First-principles data

Task: estimate the r²SCAN result for CsIO₃ in R3m.
Answer: change of the mean refractive index with pressure 42.60 10⁻³ per GPa, largest stress-optic coefficient 50.07 per TPa, largest acousto-optic figure of merit for longitudinal sound 76.24 10⁻¹⁵ s³/kg and largest Brillouin figure n⁷p²/ρv 755.1 10⁻⁹ m² s/kg